formula, space group, system, experiment, theory, remark, result
PdAu7 intermetallic, No. 225, -, -, PBEsol, -, B0 180 GPa
Ge7Si, No. 8, "[100], [010] shear strain component = +4.5%", -, HISS+SOC, -, calculated lowest direct bandgap 1.029 eV; strain energy 7.501 meV per atom; shear stress 2.418 GPa
AlGaSe5 (aluminum gallium selenide), No. 82, -, -, PBEsol, -, lowest Γ-point phonon frequency excluding acoustic modes (imaginary reported as negative) 85.32 cm⁻¹; average electronic part of the relative permittivity 10.78; mean long-wavelength refractive index 3.283; signed birefringence (nε − nω) -0.710
Hf2CuGa intermetallic, No. 38, -, -, r2SCAN+SOC, -, N(E) within ~0.2 eV of EF 0.782 states/eV per atom; Fermi-surface average of vF 3.723 10⁵ m/s
PbCr2O6 (lead chromium oxide), No. 162, -, -, r2SCAN, -, N(E) within ~0.2 eV of EF 0.457 states/eV per atom; spin polarisation near the Fermi level 89.39 %; largest single-site spin moment (m_max) 1.343 Bohr magnetons
TiPb2O6 (titanium lead oxide), No. 162, -, -, r2SCAN, -, hole effective mass (harmonic mean over directions) 0.850 m_0
Pd2Ag2Al intermetallic, No. 139, -, -, MS-PBEl, -, N(E) within ~0.2 eV of EF 0.259 states/eV per atom
Hg4SeTe3, No. 160, -, -, PET-OMAD-S (machine-learned potential), without LO-TO splitting, ω_max(Γ) 160 cm⁻¹
MgHg2Cd2S5 (magnesium mercury cadmium sulfide), No. 44, -, -, r2SCAN-L, -, E_f -0.7 eV atom⁻¹
Ga3B4P7, No. 119, -, -, PBEsol, -, lowest Γ-point phonon frequency excluding acoustic modes (imaginary reported as negative) 80.63 cm⁻¹
Na2TlInF6 (sodium thallium indium fluoride), No. 146, "[0001], [11-20] shear strain component = +3%", -, PBEsol, -, static dielectric constant 8
Mo3TaSe6Te2, P2/m, -, -, r2SCAN+rVV10, -, crystal density 7.416 g/cm3; ⟨dNN⟩ 2.584 Å; length of lattice vector a 5.899 Å; lattice parameter b 3.410 Å; lattice constant c 13.34 Å; β (conventional cell) 90.21 °
NiPt3Cu8 intermetallic, No. 164, -, -, WC, -, N(E) within ~0.4 eV of EF 0.449 states/eV per atom
1T-PtSe2, P-3m1, "+1.5% uniaxial strain along [11-20], other dimensions held", "PtSe2 (1T, P-3m1): band gap 0.62 eV (film, bilayer, scanning tunneling spectroscopy)", LAK, -, calculated energy band gap 0.0 eV
TiNbAu intermetallic, No. 129, 16 GPa, -, r2SCAN, -, volume change -8.058 %
Eu2FeH6, Fm-3m, +1% biaxial strain in the (001) plane, -, MACE-MPA-0 (machine-learned potential), -, lowest Γ-point phonon frequency excluding acoustic modes (imaginary reported as negative) 111.8 cm⁻¹